Calculations on the reaction C6H15OSi* + H* → C6H16OSi at a full inhibitor layer of butyl(dimethylamino)dimethylsilane (bound by SiMe2(nBu)(NMe2) + H* → SiC6H15* + C2H7N; 2.1 per nm²) on amorphous SiO2 surface bearing 4.1 OH groups per nm² (1.45 nm² cell) with transition-state theory on optB88-vdW//r2SCAN+rVV10 (remark: r2SCAN+rVV10 missed its lab check on layers' densities and losses; a higher saddle may lie on the way; an unconfirmed saddle; one patch of a glass that a learned potential made; the saddle covers only part of the step; the slab has a lower form; with estimated vibrations) yield a log10(net TOF / s⁻¹) at 150 °C, without competing reactions of -17.1, a log10(net TOF / s⁻¹) at 250 °C, without competing reactions of -10.1, a log10(net TOF / s⁻¹) at 350 °C, without competing reactions of -5.3 and a log10(net TOF / s⁻¹) at 450 °C, without competing reactions of -1.9.
Calculations on the reaction Mo(CO)6 → Mo(CO)5* + CO at a full inhibitor layer of benzotriazole (bound by benzotriazole + OH* → C6H4N3* + H2O; 3.6 per nm²), less one molecule per cell, on amorphous Al2O3 surface bearing 7.2 OH groups per nm² (1.11 nm² cell, gas at 10 Pa) with transition-state theory on ωB97M-V//r2SCAN+rVV10 (remark: not checked against measurements; one patch of a glass that a learned potential made; the slab has a lower form; with estimated vibrations) yield a log10(net TOF / s⁻¹) at 150 °C, without competing reactions of -7.2, a log10(net TOF / s⁻¹) at 250 °C, without competing reactions of -5.9 and a log10(net TOF / s⁻¹) at 350 °C, without competing reactions of -5.1.
Calculations on the reaction O-H* + MoCl5 → O-MoCl4* + HCl on β-Si3N4(0001) with 6.0 OH and 6.0 NH per nm² (1.50 nm² cell, gas at 10 Pa) with transition-state theory on optB88-vdW//r2SCAN+rVV10 (remark: r2SCAN+rVV10 missed its lab check on sticking probabilities; a higher saddle may lie on the way; includes a surface proton's move; the slab has a lower form) yield a log10(net TOF / s⁻¹) at 150 °C, without competing reactions of -4.4, a log10(net TOF / s⁻¹) at 250 °C, without competing reactions of -1.1, a log10(net TOF / s⁻¹) at 350 °C, without competing reactions of -0.1 and a log10(net TOF / s⁻¹) at 450 °C, without competing reactions of -0.2.
Calculations on the reaction Hf(NEtMe)4 → Hf(NEtMe)3* + NEtMe* (Hf(NEtMe)4 = tetrakis(ethylmethylamido)hafnium) at a full inhibitor layer of butylphosphonic acid (bound by BuPO3H2 → PC4H10O3* + ½ H2; 5.4 per nm²) on bare Cu(111) (1.48 nm² cell, gas at 10 Pa) with transition-state theory on optB88-vdW//r2SCAN+rVV10 (remark: not checked against measurements; a surface atom is drawn up, over an unknown barrier; from a constrained structure, not a true saddle; its electronic state is in doubt; the final products' energy is unknown; with estimated vibrations) yield a log10(net TOF / s⁻¹) at 150 °C, without competing reactions of -38.4, a log10(net TOF / s⁻¹) at 250 °C, without competing reactions of -32.2 and a log10(net TOF / s⁻¹) at 350 °C, without competing reactions of -27.9.
Calculations on the reaction CF3COOH → O2CCF3* + H* on Ru(0001) (clean surface) (1.01 nm² cell, gas at 10 Pa) with transition-state theory on optB88-vdW//r2SCAN+rVV10 (remark: r2SCAN+rVV10 missed its lab check on sticking probabilities; assumes that the H is carried off) yield a log10(net TOF / s⁻¹) at 150 °C, without competing reactions of 4.4, a log10(net TOF / s⁻¹) at 250 °C, without competing reactions of 4.3, a log10(net TOF / s⁻¹) at 350 °C, without competing reactions of 4.3 and a log10(net TOF / s⁻¹) at 450 °C, without competing reactions of 4.2.
With transition-state theory on ωB97M-V//r2SCAN+rVV10, we obtain for the reaction imidazole → N2C3H3* + H* (by N-H scission) on amorphous HfO2 surface bearing 6.7 OH groups per nm² (1.19 nm² cell, gas at 10 Pa) (remark: r2SCAN+rVV10 missed its lab check on sticking probabilities; one patch of a glass that a learned potential made; the product can fall back, so it assumes a further step that takes 1 s; with estimated vibrations) a log10(net TOF / s⁻¹) at 150 °C, without competing reactions of -6.9, a log10(net TOF / s⁻¹) at 250 °C, without competing reactions of -5.7, a log10(net TOF / s⁻¹) at 350 °C, without competing reactions of -5.9 and a log10(net TOF / s⁻¹) at 450 °C, without competing reactions of -6.9.
Calculations on the reaction [C4H9S]* + Mo(PhEt)2 → [C4H9S]Mo(PhEt)* + PhEt (Mo(PhEt)2 = bis(ethylbenzene)molybdenum) at a full inhibitor layer of butanethiol (bound by BuSH → C4H9S* + ½ H2; 5.6 per nm²), less one molecule per cell, on bare TiN(100) surface (1.78 nm² cell, gas at 10 Pa) with transition-state theory on rev-vdW-DF2//r2SCAN+rVV10 (remark: not checked against measurements; a product has no bond to the surface, and might desorb; a structure isn't fully relaxed; from a constrained structure, not a true saddle; its electronic state is in doubt; the reference layer relaxed to a lower form; with estimated vibrations) yield a log10(net TOF / s⁻¹) at 150 °C, without competing reactions of -38.2, a log10(net TOF / s⁻¹) at 250 °C, without competing reactions of -31.3 and a log10(net TOF / s⁻¹) at 350 °C, without competing reactions of -26.5.
With transition-state theory on rev-vdW-DF2//r2SCAN+rVV10, we obtain for the reaction EtOH → C2H5O* + H* (by C-H scission; EtOH = ethanol) on W(110) (clean surface) (1.13 nm² cell, gas at 10 Pa) (remark: this method missed its lab check on sticking probabilities; assumes that the H is carried off; with estimated vibrations) a log10(net TOF / s⁻¹) at 150 °C, without competing reactions of 4.4, a log10(net TOF / s⁻¹) at 250 °C, without competing reactions of 3.9, a log10(net TOF / s⁻¹) at 350 °C, without competing reactions of 3.4 and a log10(net TOF / s⁻¹) at 450 °C, without competing reactions of 3.1.